Experiment gives NiAs (P63/mmc) a formation enthalpy of -73.3 kJ/mol, or -0.38 eV/atom (298.15 K). According to GGA-PBEsol, niccolite (nickel arsenide) has an E_form of -0.33 eV/atom.
At the HSE level, Al3Ga3Mn2 [C222] (-2.4% biaxial strain in the (001) plane) (remark: doubtful) shows a strain energy of 8.118 meV per atom and an average in-plane stress (tensile positive) of -3.280 GPa.
At the HSE level, HfIrSi [P-62m] shows an electronic density of states near the Fermi level (within about 0.2 eV) of 0.275 states/eV per atom.
At the PET-OMat-S (machine-learned potential) level, Al2AsGaP2 [Immm] (at 10 GPa) shows a mean atomic volume of 15.9 Å³/atom.